DFT results

Q: What does r²SCAN give for WZ aluminium arsenide (-1.5% biaxial strain in the (0001) plane)?
A: The energy relative to the unstrained structure is 5.937 meV/atom and the mean in-plane stress (negative in compression) is -2.791 GPa.

Task: estimate the GGA-PBEsol result for trigonal MgZn$_{2}$O$_{3}$ [P$\bar{3}$m1, #164] (+3% biaxial strain in the (0001) plane).
Answer: energy relative to the unstrained structure 17.01 meV/atom and mean in-plane stress (negative in compression) 9.338 GPa

Q: What does PET-MAD-S 1.6 (machine-learned potential) give for orthorhombic Pb$_{3}$ZrTi$_{2}$O$_{9}$ [Pmm2, #25] (+1% biaxial strain in the (001) plane)?
A: The energy relative to the unstrained structure is 1.611 meV/atom and the mean in-plane stress (negative in compression) is 1.960 GPa.

Q: What does GGA-PBE give for trigonal GeSiCSn [P3m1, #156] (+0.8% biaxial strain in the (0001) plane)?
A: The energy relative to the unstrained structure is 1.638 meV/atom and the mean in-plane stress (negative in compression) is 1.694 GPa.

Q: What does PET-OMat-S (machine-learned potential) give for rhombohedral K$_{2}$Mg$_{3}$Ga$_{3}$ [R3m, #160] (+3.38% shear strain between [11-20] and [1-100])?
A: The energy relative to the unstrained structure is 0.472 meV/atom and the shear stress τ is 0.187 GPa.

Task: estimate the PET-MAD-S 1.6 (machine-learned potential) result for monoclinic Pt$_{2}$Co$_{2}$GeSi$_{3}$ [Pm, #6] (+2.4% biaxial strain in the (001) plane, other dimensions held).
Answer: energy relative to the unstrained structure 18.64 meV/atom and mean in-plane stress (negative in compression) 8.610 GPa

Task: estimate the PET-OMat-S (machine-learned potential) result for orthorhombic Pb$_{2}$BiTaO$_{6}$ [Amm2, #38] (-2.25% biaxial strain in the (001) plane, other dimensions held).
Answer: energy relative to the unstrained structure 10.46 meV/atom and mean in-plane stress (negative in compression) -4.371 GPa

Q: What does PET-OMat-S (machine-learned potential) give for monoclinic In$_{3}$Al$_{2}$GaP$_{3}$As$_{3}$ [Cm, #8] (-3% uniaxial strain along [001], other dimensions held)?
A: The energy relative to the unstrained structure is 8.416 meV/atom and the σ (uniaxial, tension positive) is -3.647 GPa.